Simulation summary

MACE-MPA-0 (machine-learned potential) gives Ga substituting for B in Th3B2C3 [P2/m] (1 in 8) a substitutional energy of 0.66 eV.
SevenNet-l3i5 (machine-learned potential) gives B substituting for Sn in SnGe [F-43m] (1 in 16) a substitutional energy of 0.83 eV.
MACE-MPA-0 (machine-learned potential) gives the point defect Cu_Zn (site 2 of 2) in ordered ZnIn0.5Al1.5O4 [Cm] (1 in 4) a substitutional energy of 2.41 eV.
PBEsol gives Na substituting for K in K2TaNbO6 [Fm-3m] (1 in 6) (remark: doubtful: it includes the strain energy of another functional's geometry) a substitutional energy of 0.29 eV.
PET-OMAD-S+D3(BJ) (machine-learned potential) gives the point defect Cl_Se (site 1 of 3) in ordered BiSbS1.5Se1.5 [Cm] (1 in 9) a substitutional energy of -0.50 eV.
PET-MAD-S 1.6 (machine-learned potential) predicts that the point defect Ge_Al in fluorite-type platinum dialuminide (1 in 16) has a substitutional energy of 0.75 eV.
PET-MAD-S 1.6 (machine-learned potential) predicts that Bi substituting for Ge (site 9 of 9) in Ge3Si [Cm] (1 in 27) has a substitutional energy of 1.24 eV.
r²SCAN predicts that the point defect Nb_Ta in Si4 Ta1 Ti3 [Pmmm] (1 in 4) has a substitutional energy of -0.26 eV.
PET-OMat-S (machine-learned potential) gives the point defect Cl_S in silver sulfide (Ag2S) [Cmcm] (under -2.4% of biaxial strain in the (001) plane, 1 in 8) a substitutional energy of 0.15 eV.
MACE-MPA-0 (machine-learned potential) predicts that In substituting for Sn in SnMoSe4 [P-6m2] (1 in 4) (remark: doubtful: it includes the strain energy of another functional's geometry) has a substitutional energy of 0.01 eV.
SCAN predicts that Ge substituting for Al (site 2 of 2) in D022 TiAl3 [I4/mmm] (1 in 27) (remark: doubtful: it includes the strain energy of another functional's geometry) has a substitutional energy of -0.15 eV.
PET-OMat-S (machine-learned potential) gives the point defect Sn_Al (site 1 of 2) in Al2 Hg3 S6 [R3] (1 in 6) a substitutional energy of 2.09 eV.
SevenNet-l3i5 (machine-learned potential) gives the point defect Cl_N (site 2 of 2) in C1 N2 Nb1 Zr2 [Imm2] (1 in 10) a substitutional energy of 2.34 eV.
MACE-MPA-0 (machine-learned potential) predicts that the point defect Ga_B in B1 In1 Sc3 [R-3m] (1 in 7) has a substitutional energy of 1.46 eV.
MACE-MPA-0 (machine-learned potential) predicts that C substituting for N (site 5 of 8) in GeSi2N4 [Pm] (1 in 16) has a substitutional energy of 2.64 eV.
rev-vdW-DF2 gives the point defect Cl_Se (next to 3 Mo) in Mo1 Nb1 S2 Se2 [P3m1] (1 in 8) (remark: doubtful: it includes the strain energy of another functional's geometry) a substitutional energy of 0.14 eV.
PET-OMat-S+D3(BJ) (machine-learned potential) predicts that the point defect Sc_W in ordered W0.5Mo0.5S2 [P-6m2] (1 in 4) has a substitutional energy of -0.21 eV.
PBE gives Al substituting for Mn in MnCr2S4 [I41/amd] (1 in 4) a substitutional energy of -0.53 eV.
WC gives the point defect Zr_La in lanthanum (La) [I4/mmm] (1 in 36) (remark: doubtful: it includes the strain energy of another functional's geometry) a substitutional energy of 0.51 eV.
r²SCAN predicts that P substituting for S (site 1 of 6) in Cd5HgS6 [P3m1] (1 in 18) has a substitutional energy of 2.67 eV.
PBEsol gives the point defect Sb_Ge (6-fold site) in ordered Ge1.5Si1.5N4 [Imm2] (1 in 6) (remark: doubtful: two programs disagree under PBEsol) a substitutional energy of 3.60 eV.
PET-MAD-S 1.6 (machine-learned potential) gives the point defect Re_Mo in Ge1 Mo1 Si1 [I4mm] (1 in 9) a substitutional energy of 0.54 eV.
LDA gives Al substituting for Sn (site 2 of 2) in Sn2Si3Ge5 [Cm] (1 in 6) a substitutional energy of -0.13 eV.
PBE gives La substituting for Ba in rhombohedral BaTiO3 [R3m] (under -1% of biaxial strain in the (0001) plane, 1 in 7) (remark: doubtful) a substitutional energy of -1.09 eV.
PET-OMat-S+D3(BJ) (machine-learned potential) gives the point defect S_As (6-fold site) in a sheet of arsenic telluride (As2Te3) (1 in 12) a substitutional energy of 0.97 eV.
LDA predicts that the point defect Br_S in orthorhombic palladium disulfide (1 in 16) (remark: doubtful: it includes the strain energy of another functional's geometry) has a substitutional energy of 0.71 eV.
PW91 gives the point defect Hg_In (site 1 of 2) in ordered In0.5Ga0.5Se0.75Te0.25 [P3m1] (1 in 8) (remark: doubtful: it includes the strain energy of another functional's geometry) a substitutional energy of 0.52 eV.
PBE predicts that the point defect Sb_Ge in germanium (Ge) (1 in 32) (remark: doubtful: it includes the strain energy of another functional's geometry) has a substitutional energy of 0.77 eV.
LDA predicts that Ag substituting for Cd in CdZn7S8 [P3m1] (1 in 4) (remark: doubtful: it includes the strain energy of another functional's geometry) has a substitutional energy of 1.62 eV.
MACE-MPA-0 (machine-learned potential) predicts that the point defect As_P in ordered Al0.5Ga0.5P [P-4m2] (1 in 16) has a substitutional energy of 0.21 eV.
MACE-MPA-0 (machine-learned potential) predicts that Ti substituting for Sb (3-fold site) in a sheet of Sb2S3 (1 in 12) has a substitutional energy of -2.18 eV.
PET-MAD-S 1.6 (machine-learned potential) predicts that the point defect As_Se in ordered MoSe0.5Te1.5 [P3m1] (1 in 4) (remark: doubtful: it includes the strain energy of another functional's geometry) has a substitutional energy of 0.89 eV.